First-principles data

compound & space group & method & mean Bader basin volume (Ca) [Å³] & mean Bader basin volume (Sn) [Å³] & mean Bader basin volume (Ge) [Å³] & mean Bader basin volume (N) [Å³] \\
\hline
Ca$_{7}$Sn$_{2}$GeN$_{2}$ & Cmmm, #65 & DFT-r2SCAN & 14.7 & 44.9 & 48.0 & 20.0 \\